[r2SCAN] HfMnB4 (Cmmm): formation enthalpy = -0.67 eV atom⁻¹
[r2SCAN+U] CsFe3Ti3F22 (P1) (remark: the magnetic order is undecided): largest atomic magnetic moment = 4.07 μ_B, saturation magnetic polarisation Js = 0.12 T, energy of the lowest non-ferromagnetic order relative to the ferromagnetic state = -48 meV per magnetic atom
[r2SCAN+rVV10] yttrium metaborate (P-1, #2): compression modulus = 134 GPa
[r2SCAN+U] KCoO2 (Pna2_1, #33): largest atomic magnetic moment = 2.71 μ_B, saturation magnetic polarisation Js = 0.00 T, energy of the lowest non-ferromagnetic order relative to the ferromagnetic state = -244 meV per magnetic atom
[r2SCAN+DMFT at 600 K with a fixed double counting, paramagnetic] hexagonal dicobalt germanide, double counting: fixed, bands: r2scan, kelvin: 600: paramagnetic DMFT band gap = 0.0 eV, largest screened local moment along one axis from paramagnetic DMFT = 0.40 μ_B, largest equal-time local moment ⟨m_z²⟩^(1/2) from dynamical mean-field theory (DMFT) = 1.46 μ_B [experiment: Co2Ge (hexagonal, P63/mmc): band gap = 0 eV (metallic, no gap)]
[r2SCAN+U] BaSrTiF6 (P2_1, #4): largest atomic magnetic moment = 1.38 μ_B, saturation magnetic polarisation Js = 0.00 T, energy of the lowest non-ferromagnetic order relative to the ferromagnetic state = -6 meV per magnetic atom
[r2SCAN] La2NbAg (P2_1/c, #14): atomic volume = 27.8 Å^3/atom
[r2SCAN+U+rVV10] MnFe6In4GaO18 (Pnnm): atomic volume = 11.3 Å^3/atom